Calculated properties

We ran GGA-PBEsol on rocksalt-structured AlN with 4.17% of its cation sites taken by In and 4.17% by La (stress-free, one quasi-random Al44In2La2N48 cell) (remark: not checked against measurements) and found that its lattice parameter a is 4.155 Å.

We ran GGA-PBEsol on the band of the bend of OH bonded to Si (2 modes per cell) at the reacting site before the step O-HfI3* + NH3 → O-HfI2(NH2)* + HI (earlier: HfI4 binds at O-H and loses I as HI) on (101)-oriented alpha-cristobalite SiO2 with 4.9 Q3 Si-OH surface sites per nm² (1.6 nm² cell) (remark: not checked against measurements) and found that its integrated IR absorption intensity per cell, polarised along the surface normal is 100 km/mol.

We ran harmonic transition-state theory on optB88-vdW//rev-vdW-DF2 on the reaction Co(tmeda)Cl2* → Co(tmeda)Cl* + Cl* on Si-terminated CoSi2(111) precovered with 6.1 I per nm² (1.49 nm² cell, tmeda: tetramethylethylenediamine) (remark: the same calculation in rev-vdW-DF2 missed its lab check on clean surfaces' barriers; an adsorbed state may be short-lived; the layer rearranges into a higher form than its reference, and a lower one may exist; the search may have missed a lower arrangement of the layer; no saddle, and the path may rise further; may be too fast, as any rise to the separated fragments isn't counted) and found that its decadic logarithm of the forward rate coefficient in s⁻¹ at 200 °C is 3.4, its decadic logarithm of the forward rate coefficient in s⁻¹ at 300 °C is 4.9 and its decadic logarithm of the forward rate coefficient in s⁻¹ at 400 °C is 6.0.

When gaseous Ti(OMe)3(OSiMe3) (name: trimethoxo(trimethylsiloxo)titanium) is calculated with binary-encounter-Bethe (BEB) theory on Hartree-Fock orbitals with an ωB97M-V threshold (remark: not checked against measurements), the ⟨σ_ion v⟩ for Maxwellian electrons at kT_e = 2 eV is 4.6e-16 m³/s, the ⟨σ_ion v⟩ for Maxwellian electrons at kT_e = 3 eV is 4.1e-15 m³/s, the ⟨σ_ion v⟩ for Maxwellian electrons at kT_e = 5 eV is 3e-14 m³/s and the ⟨σ_ion v⟩ for Maxwellian electrons at kT_e = 10 eV is 1.7e-13 m³/s.

We ran r²SCAN on a Zn atom (bonded to 4 O at 1.93 to 2.12 Å) (the lower in coupling of 2 such) in non-crystalline Ga-Zn oxide of metal composition Ga:Zn = 1:5 (defect-free, quenched sample 5) (remark: such values missed their lab check; a learned potential made the glass) and found that its C_Q (e²qQ/h) of ⁶⁷Zn is -21.5 MHz and its electric-field-gradient (EFG) asymmetry η is 0.39.

When the reaction Ga-O + H2 → Ga-H + H-O of one molecule with one Ga-O bond in a-Ga2O3 (at one 1.92 Å bond picked as typical, with the attacked Ga bonded to 5 O, and the leaving O to 3 Ga at angles of 113° and 115° to the bond) is calculated with r²SCAN+rVV10 (remark: a learned potential made the glass; other bonds change too; reducing the cations instead may be far more favourable), the reaction-energy zero-point correction ΔZPE (free gas and pristine glass as reference) is 0.23 eV.

When substoichiometric polar Pca2_1 HfO2 with uncompensated oxygen vacancies occupying 3.12% of the O sublattice ((001) film at -2% biaxial strain, Hf32O62 cell, uniform polarization reversal with oxygen crossing the cation planes, through Pbcm) is calculated with r²SCAN+rVV10 (remark: not checked against measurements), the switching barrier E_b is 135.2 meV per formula unit, the E_reversed − E_initial (dopants fixed in place) is 0.0 meV per formula unit and the P_s along c (ΔP/2) is 66.3 μC cm⁻².

When gaseous TaHF3 (name: trifluorohydridotantalum) is calculated with binary-encounter-Bethe (BEB) theory on G0W0 levels//ωB97X-D3(BJ) (remark: not checked against measurements), the total cross section for ionization by electron impact at 10 eV is 0.141 Å², the total cross section for ionization by electron impact at 12 eV is 0.299 Å², the total cross section for ionization by electron impact at 15 eV is 0.741 Å², the total cross section for ionization by electron impact at 20 eV is 2.21 Å², the total cross section for ionization by electron impact at 30 eV is 4.72 Å² and the total cross section for ionization by electron impact at 50 eV is 7.07 Å².

We ran r²SCAN+rVV10 on the reaction Si-OH + CH3OH → Si-OCH3 + H2O of one molecule with one Si-OH bond in Si36O75H6 model of amorphous SiO2 with a 1:6 OH-to-Si ratio (at one 1.61 Å bond picked as typical, with the attacked Si bonded to 4 O, and the leaving O to 1 H and 1 Si at an angle of 122° to the bond, with the molecule beside it, before it reacts) (remark: the glass is a bond-switching model) and found that its interatomic distance from the attacked Si center to the leaving-group O is 1.61 Å, its internuclear distance r between the attacked silicon and the oxygen of the attacking molecule is 5.30 Å, its distance between the attacking molecule's oxygen and the transferring hydrogen is 0.97 Å and its distance d(O–H) between the leaving and transferred atoms is 5.59 Å.

When t-Hf0.5Zr0.5O2:Ba (P42/nmc) with 6.25% Ba on the cation sublattice and 3.12% charge-compensating V_O on the O sublattice (clamped to the polar phase's (001) plane at -2% biaxial strain, in its own lowest orientation, one quasi-random Hf15Zr15Ba2O62 cell) is calculated with r²SCAN (remark: the same calculation in r2SCAN+rVV10 missed its lab check; the tetragonal cell is distorted, and is tetragonal only on average), the ΔE relative to the polar Pca2_1 film is 2.5 meV per formula unit.

When Ag diffusing by the vacancy mechanism in NbSi2 (space group #180) (on Nb's site, paired with a vacancy of Nb) is calculated with PBEsol on r²SCAN geometries (remark: not checked against measurements), the vacancy–solute binding energy, positive for attraction is 0.13 eV.

When solid Li2(C10H18N3)2 (C10H18N3 has SMILES CN(C)Cc1ccc(CN(C)C)[n-]1) (molecular crystal, space group P21/c, 4 formula units per primitive cell) is calculated with rev-vdW-DF2, the crystal density is 1.091 g cm⁻³ and the lattice parameter along the unique axis is 9.690 Å.

When a substitutional Zn impurity at the B site in BN (space group #216) (net spin 2 μB at charge +1 and 1 μB at charge 0) is calculated with HSE (remark: such values missed their lab check), the energy released on relaxing charge state +1 from the equilibrium geometry of charge state 0 to its own is 0.30 eV, the electron–phonon coupling strength (Huang–Rhys factor) in charge state +1, from the geometry of charge state 0 is 3.1, the effective phonon energy at charge +1, +1/0 configuration coordinate is 72 meV, the energy released on relaxing charge state 0 from the equilibrium geometry of charge state +1 to its own is 0.34 eV, the electron–phonon coupling strength (Huang–Rhys factor) in charge state 0, from the geometry of charge state +1 is 3.3 and the effective phonon energy at charge 0, +1/0 configuration coordinate is 82 meV.

We ran r²SCAN on an O atom (bonded to 2 In and 1 Ga; 3.10 Å from the defect) at an O vacancy (charge +2; the missing O was bonded to 4 In; nearest metals In at 2.3 Å, In at 2.4 Å, In at 2.5 Å, In at 2.8 Å and In at 3.0 Å) in non-crystalline In-Ga oxide of metal composition In:Ga = 2:1 (remark: not checked against measurements; a learned potential made the glass; without the cell's charged background, about 0.2 eV higher per unit of positive charge; with the core hole its sign may differ) and found that its O 1s binding energy shift in the initial-state approximation, relative to the O mean in the pristine film is 0.25 eV and its initial-state O 1s core-level shift (CLS) from the same atom's binding energy in the pristine structure is 0.13 eV.

When the reaction iPr-amd* + H2O2* → HiPr-amd* + OOH* on Co(0001) (HiPr-amd: N,N'-diisopropylacetamidine, iPr-amd: N,N'-diisopropylacetamidinate) is calculated with harmonic transition-state theory on r²SCAN+rVV10//rev-vdW-DF2 (remark: the same calculation in rev-vdW-DF2 missed its lab check on barriers; the path may rise further; only an estimate, as no saddle converged; a reactant or product has no intact minimum; further bonds break past the saddle), the log10 of the forward rate coefficient in s⁻¹ per surface site at 200 °C, for unit coverages of the reactants is 8.0, the log10 of the forward rate coefficient in s⁻¹ per surface site at 300 °C, for unit coverages of the reactants is 8.4 and the log10 of the forward rate coefficient in s⁻¹ per surface site at 400 °C, for unit coverages of the reactants is 8.7.

When a free-standing 0.99 nm diameter [110] nanowire of Ni (space group Fm-3m) (18 atoms per repeat) is calculated with RPBE on rescaled PBEsol geometries, the largest local magnetic moment on any atom is 0.77 μ_B, the minimum local magnetic moment (negative if antiparallel to the largest) is 0.70 μ_B and the Σμ_i over all atoms in the 18-atom cell is 13.08 μ_B.

We ran r²SCAN on an O atom (bonded to 1 In, 1 Ga and 1 Zn; 3.08 Å from the defect) at an O vacancy (charge +2; the missing O was bonded to 2 In and 1 Ga; nearest metals In at 2.2 Å, Ga at 2.8 Å, In at 3.0 Å, Zn at 3.2 Å and Ga at 3.3 Å) in non-crystalline In–Ga–Zn oxide with [In]:[Ga]:[Zn] = 1:3:2 (remark: such values missed their lab check; a learned potential made the glass) and found that its ¹⁷O NMR quadrupolar coupling parameter C_Q is 3.20 MHz and its electric-field-gradient (EFG) asymmetry η is 0.86.

We ran RPBE on an adsorbed Fe 3-mer on O-modified Ru(0001) (2×2 adlayer, θ = 1/4, hcp threefold sites) (lowest form found, including any reaction with the surface) (remark: the same calculation in r2SCAN+rVV10 missed its lab check; it reacts with the surface, and a lower structure may well be missing) and found that its average adatom–adatom binding energy per atom of the cluster, isolated-adatom reference (positive = attractive) is 0.99 eV, its ΔE per atom relative to bulk metal is 0.33 eV and its mean adsorption energy per atom relative to free atoms (positive = exothermic) is 3.94 eV.

We ran ωB97M-V//ωB97X-D3(BJ) on the reactant complex of the gas-phase abstraction Ta(CH3)3Cl2 + F → Ta(CH2)(CH3)2Cl2 + HF (doublet) (remark: not checked against measurements) and found that its relative enthalpy ΔH at 298 K (isolated reactants taken as zero) is -307.9 kJ/mol.

When the reaction P(SiH3)3(g) + Cl* → P(SiH3)2* + SiH3Cl(g) (exchange with a surface group; the two bonds swap partners) at a surface Si atom on Si(001)-(2×1):Cl (2.36 nm² cell) is calculated with transition-state theory on HSE06-D3(BJ)//r²SCAN+rVV10 (remark: not checked against measurements), the log10 of the pseudo-first-order rate constant (s⁻¹) for reaction of a free site with the gas at 1 Torr and 400 °C is -7.6, the log10 of the pseudo-first-order rate constant (s⁻¹) for reaction of a free site with the gas at 1 Torr and 600 °C is -6.1, the log10 of the pseudo-first-order rate constant (s⁻¹) for reaction of a free site with the gas at 1 Torr and 800 °C is -5.1, the log10 of the pseudo-first-order rate constant (s⁻¹) for reaction of a free site with the gas at 1 Torr and 1000 °C is -4.4, the log10 surface reaction rate constant (s⁻¹, from the adsorbed state, 400 °C) is 0.5 and the log10 surface reaction rate constant (s⁻¹, from the adsorbed state, 600 °C) is 2.5.

We ran harmonic transition-state theory on RPBE//rev-vdW-DF2 on the reaction AlH(CH3)2Cl* → AlH(CH3)Cl* + CH3* on Al/Cu-terminated θ-CuAl2(101) (remark: the barrier may be far too high, as the path may not begin at the reactant's lowest pose) and found that its log₁₀(k_−1/s⁻¹), reverse step, per site with θ = 1 for each reacting adsorbate, T = 300 °C is 4.5.

When randomly placed Ni atoms on Ti sites in TiSi2 (space group Fddd) (2.9 per 100 lattice sites, or 9% of the Ti sites) is calculated with GGA-PBEsol, the atomic RMSD from ideal lattice sites is 0.05 Å and the largest eigenvalue of the strain tensor relative to the volume-matched perfect crystal, in any cell, accurate to within 2 points is 0.5 %.

When the equilibrium between [Mn(H2O)6]³⁺ + C2H4O7P2⁴⁻ and [Mn(C2H5O7P2)(OH)(H2O)3]⁻ + 2 H2O in water (ligand, in any protonation state: 1-hydroxyethane-1,1-diphosphonate) is calculated with ωB97M-V/SMD//B3LYP-D4 with 12 explicit outer waters (remark: this method missed its lab check; the method's mean absolute error on like measurements is 2.5 log units), the binding constant expressed as log10 K at 25 °C is 27.8 and the standard reaction free energy ΔG° at 25 °C is -158.9 kJ/mol.

When [Hf(C2H3O2)(OH)(H2O)4]²⁺ + H2O ⇌ [Hf(C2H3O2)(OH)2(H2O)4]⁺ + H⁺ (aq) (ligand, in any protonation state: acetate) is calculated with PBE0-D3(BJ)/SMD//B3LYP-D4 with no outer waters and a literature proton hydration energy (remark: the same calculation in ωB97M-V/SMD missed its lab check; the method's mean absolute error on like measurements is 4.1 log units), the acid dissociation constant (pKa) at 25 °C is 3.9.

We ran r²SCAN+rVV10 on antipolar orthorhombic (Pbca) ZrO2 with Sr on 6.25% of the cation sites and compensating vacancies on 3.12% of the O sites (clamped to the polar phase's (001) plane at 0% biaxial strain, in its own lowest orientation, one quasi-random Zr30Sr2O62 cell) (remark: not checked against measurements) and found that its smallest pseudocubic lattice constant is 5.067 Å, its intermediate pseudocubic lattice constant is 5.149 Å and its max(a_pc, b_pc, c_pc) is 5.293 Å.

We ran HSE06 on r²SCAN geometries on an O atom (bonded to 1 Ga and 2 Zn; 2.92 Å from the defect) at interstitial H (charge -1; as H on metal; nearest metals Zn at 1.6 Å, Zn at 1.7 Å, Zn at 2.8 Å, Zn at 2.8 Å and Ga at 2.9 Å) in non-crystalline In–Ga–Zn oxide with [In]:[Ga]:[Zn] = 1:3:6 (remark: such values missed their lab check; a learned potential made the glass; usually not the lowest form at this charge; includes a lasting rearrangement of the glass) and found that its ¹⁷O NMR quadrupolar coupling parameter C_Q is 3.58 MHz.

We ran r²SCAN-D4//ωB97X-D3(BJ) on the gas-phase dissociation RuH(iPr-amd)(CO)2 → Ru(iPr-amd)(CO)2 + H (iPr-amd: N,N'-diisopropylacetamidinato) (remark: not checked against measurements) and found that its BDE at 0 K is 2.83 eV.

We ran r²SCAN+rVV10//rev-vdW-DF2 on CH2 adsorbed on Rh(111) precovered with 1.3 hfac per nm² (1.57 nm² cell, hfac: hexafluoroacetylacetonate) (remark: the same calculation in rev-vdW-DF2 missed its lab check on clean surfaces; the slab's lower magnetic state isn't used; the clean surface's cell may differ in width) and found that its coverage-induced change in adsorption energy from the clean surface (positive if weaker) is 0.01 eV.

When gaseous SiF3(NH2) (name: aminotrifluorosilane) is calculated with G0W0@ωB97X-D3(BJ)//ωB97X-D3(BJ), the IE of occupied level 7, numbered from the top with degenerate levels merged is 18.2 eV and the IE of occupied level 8, numbered from the top with degenerate levels merged is 18.6 eV.

When interstitial Ru in ZrSi2 (space group Cmcm) is calculated with optB86b-vdW on r²SCAN geometries (remark: not checked against measurements), the Ru defect formation energy (reference: elemental bulk Ru) is -0.63 eV.

When the 18 In atoms in non-crystalline In–Ga–Zn oxide with [In]:[Ga]:[Zn] = 1:2:1 (defect-free, quenched sample 6) is calculated with r²SCAN (remark: not checked against measurements; a learned potential made the glass), the rms deviation of per-atom initial-state In 1s shifts from their mean is 0.32 eV, the most negative deviation of the initial-state indium 1s binding energy from its mean is -0.66 eV and the maximum ΔE_B(In 1s) (initial-state, relative to the atoms' mean) is 0.65 eV.

When an O atom (in C2H3O2; bonded to C; accepting 2 H bonds from O) of reacted acetic acid (split into C2H3O2 (on Zr) and H (on O)) on hydroxylated (001) surface of monoclinic ZrO2 with 7.5 bridging OH groups per nm² (coverage 0.93 per nm²) is calculated with r²SCAN ΔSCF on r²SCAN+rVV10 geometries (remark: not checked against measurements; other products may be lower), the O 1s XPS chemical shift referenced to the O atom bonded to C in the free AcOH molecule is -1.64 eV, the O 1s CLS in the initial-state approximation, relative to O bonded to C in isolated AcOH molecules is 0.09 eV and the final-state effect on the O 1s core-electron binding energy shift from O bonded to C in gaseous AcOH is -1.73 eV.